- gadolinium indate (P6_3cm): DFT (r2SCAN) shear modulus 61.7 GPa, Young's modulus 163 GPa, Poisson ratio 0.32, density 7.38 g/cm³, hydrostatic bulk modulus 154 GPa, universal anisotropy index 0.08
- YScCr2B8 (Pmc2_1): DFT (r2SCAN) shear modulus 213 GPa, Young's modulus 477 GPa, Poisson ratio 0.12, density 4.77 g/cm³, hydrostatic bulk modulus 208 GPa, universal anisotropy index 0.07
- CaRuRhSi2 (I-4m2): DFT (r2SCAN) shear modulus 78.0 GPa, Young's modulus 195 GPa, Poisson ratio 0.25, density 5.96 g/cm³, hydrostatic bulk modulus 126 GPa, universal anisotropy index 0.38
- Ba4PdAu3 (Pmm2): DFT (r2SCAN) shear modulus 14.1 GPa, Young's modulus 37.1 GPa, Poisson ratio 0.31, density 7.85 g/cm³, hydrostatic bulk modulus 33.2 GPa, universal anisotropy index 0.27
- CaGe(PO4)2 (C2/c): DFT (r2SCAN) shear modulus 61.9 GPa, Young's modulus 152 GPa, Poisson ratio 0.23, density 3.63 g/cm³, hydrostatic bulk modulus 82.1 GPa, universal anisotropy index 0.73
- MgCdTeSe (R3m): r²SCAN+rVV10 shear modulus 14.7 GPa, Young's modulus 39.8 GPa, Poisson ratio 0.35, density 4.69 g/cm³, hydrostatic bulk modulus 44.6 GPa, universal anisotropy index 1.1
- Sc6Rh7Al16 (Fm-3m): DFT (r2SCAN) shear modulus 75.8 GPa, Young's modulus 192 GPa, Poisson ratio 0.27, density 5.08 g/cm³, hydrostatic bulk modulus 139 GPa, universal anisotropy index 0.37
- Sc4Ag2ZnGa (R-3m): DFT (r2SCAN) shear modulus 35.6 GPa, Young's modulus 94.0 GPa, Poisson ratio 0.32, density 5.69 g/cm³, hydrostatic bulk modulus 86.8 GPa, universal anisotropy index 2.0
- LaGaO2S (P4mm): DFT (r2SCAN) shear modulus 49.7 GPa, Young's modulus 128 GPa, Poisson ratio 0.29, density 5.37 g/cm³, hydrostatic bulk modulus 101 GPa, universal anisotropy index 0.68
- PrAu2Al2 (P4/nmm): DFT (r2SCAN) shear modulus 44.2 GPa, Young's modulus 117 GPa, Poisson ratio 0.32, density 9.60 g/cm³, hydrostatic bulk modulus 107 GPa, universal anisotropy index 0.32
- Yb2ZnOsO6 (C2/m): DFT (r2SCAN) shear modulus 46.7 GPa, Young's modulus 128 GPa, Poisson ratio 0.37, density 9.90 g/cm³, hydrostatic bulk modulus 158 GPa, universal anisotropy index 0.68
- LiLa2RuO6 (P21/c): DFT (r2SCAN) shear modulus 59.2 GPa, Young's modulus 150 GPa, Poisson ratio 0.26, density 6.51 g/cm³, hydrostatic bulk modulus 101 GPa, universal anisotropy index 0.48